## nitrogen-on-oxygen substitutional defect in amorphous indium-gallium-zinc oxide (In:Ga:Zn molar ratio of 2:3:1), O site originally coordinated by two Ga at 1.85 and 2.02 Å and one In at 2.09 Å
HSE06 (relaxed in HSE06) results
remark: a learned potential made the glass; not checked against measurements, and a related check on crystals missed; one site in one model; includes a lasting rearrangement of the glass
correlation energy U including structural relaxation: -0.33 eV

## c-elemental silicon, pair made of a substitutional Au impurity and an interstitial H atom, charge 0, spin 1, about Cs symmetry, nucleus: Si with 3 Si at 2.33 to 2.35 Å and 1 Au at 2.48 Å, 2.48 Å from the atom with the most spin, mean of 2 alike
r2SCAN on HSE06 geometries results
remark: the ground state is unsure; the isotropic part lacks core polarization
²⁹Si isotropic hyperfine coupling constant: -63.3 MHz
b(²⁹Si) (A∥ = a + 2b): -16.0 MHz